Computed values

Formula & Space group & System & Theory & Remark & Result \\
\hline
La$_3$NiRu & Pmmn & Ru-99 Moessbauer spectrometry & r2SCAN meta-GGA & - & chemical isomer shift of Ru relative to ruthenium metal 0.06 mm/s; Ru quadrupole interaction eQV_zz 0.32 mm/s; electric field gradient V$_{zz}$ at Ru 4.17 ×10²¹ V/m²; asymmetry parameter of the electric field gradient at Ru 0.24 \\
Ca$_2$Cu$_4$Ga$_5$ & Immm & - & r2SCAN meta-GGA & - & average partial charge on calcium by Bader partitioning 1.37 e; average partial charge on copper by Bader partitioning -0.37 e; average partial charge on gallium by Bader partitioning -0.25 e \\
SbSeTh & P4/nmm & - & r2SCAN+rVV10 & metallic, and in good metals electrons carry most of the heat & electronic thermal conductivity at 300 K from the Wiedemann–Franz law (r2SCAN) 36 W/mK; Pugh's ratio B/G 2.13; P-wave velocity V$_P$ 3.96 km s⁻¹; shear sound velocity 2.13 km s⁻¹; average acoustic velocity 2.38 km s⁻¹; θ$_D$ 237 K; minimum lattice contribution to the thermal conductivity 0.51 W/mK \\
Ti4Mo2Si5 & Ibam & - & r2SCAN meta-GGA & metallic, and in good metals electrons carry most of the heat & Pugh's ratio B/G 1.47; P-wave velocity V$_P$ 7.99 km s⁻¹; shear sound velocity 4.77 km s⁻¹; average acoustic velocity 5.28 km s⁻¹; θ$_D$ 645 K; minimum lattice contribution to the thermal conductivity 1.6 W/mK \\
FeGe$_4$Mg & I4/mcm & - & r2SCAN meta-GGA & - & average atomic basin volume of magnesium from Bader analysis 5.8 Å³; average atomic basin volume of iron from Bader analysis 13.1 Å³; average atomic basin volume of germanium from Bader analysis 19.9 Å³ \\
Ca$_2$O$_6$ScTa & P2$_1$/m & - & r2SCAN meta-GGA & - & m$_e$* along b 0.81 m_0; effective electron mass m*$_e$ (∥ [10$\bar{1}$]) 1.2 m_0; electron effective mass m$_e$* at 2° to [101] 2.1 m_0 \\
F$_6$MnSr$_2$ & P4$_2$/mnm & - & r2SCAN+U & - & N$_v$ at 300 K 1.2e+21 per cm³; splitting between the top valence band and the next same-spin band 0.00 eV; depth of the opposite-spin valence-band top below the VBM 2.87 eV \\
Y5SbTe5 & C2/m & - & r2SCAN+rVV10 & - & single-crystal elastic constant C46 -0.2 GPa \\